Formula & Symmetry & Method & net spin moment [Bohr magnetons per atom] \\
\hline
Ag3CuF8 & R-3m & DFT (r2SCAN) & 0.00 \\
AsBiTi$_{2}$Zr$_{2}$ & I4mm & DFT (r2SCAN) & 0.00 \\
Fe$_{2}$IrPt$_{2}$ & Immm & DFT (r2SCAN) & 0.00 \\
Mn(PO4)F & P-1 & r2SCAN+U & 0.43 \\
La5In2Ge & Pbam & DFT (r2SCAN) & 0.00 \\
K$_{3}$P$_{2}$Pd$_{2}$Rb & Pm & r2SCAN+rVV10 & 0.13 \\
Ag$_{3}$Br$_{2}$F$_{6}$Ge & C2/m & DFT (r2SCAN) & 0.06 \\
Cr$_{2}$Hg$_{2}$Se$_{6}$Ta & C2/m & r2SCAN+rVV10 & 0.49 \\
F$_{6}$Hg$_{3}$MnO$_{2}$ & P$\bar{3}$m1 & r2SCAN+U+rVV10 & 0.00 \\
MnS$_{5}$Ta$_{2}$ & Cmcm & r2SCAN+rVV10 & 0.00 \\
Al$_{2}$HfSc$_{4}$ & R$\bar{3}$m & DFT (r2SCAN) & 0.00 \\
Fr2NbIBr5 & I4mm & r2SCAN+rVV10 & 0.11 \\
LiO$_{6}$RhTe & P$\bar{3}$1c & DFT (r2SCAN) & 0.00 \\
Ga$_{3}$PtSr$_{3}$ & C2/m & DFT (r2SCAN) & 0.00 \\
Cs3Ag2NiCl9 & P-3m1 & r2SCAN+U+rVV10 & 0.00 \\
CoPd2 & I4/mmm & DFT (r2SCAN) & 0.91 \\